Calculated properties

With r²SCAN, we obtain for rubidium potassium lithium arsenide (RbKLiAs) (#11) a mean distance from the Li site to its 2 nearest neighbours of 2.475 Å.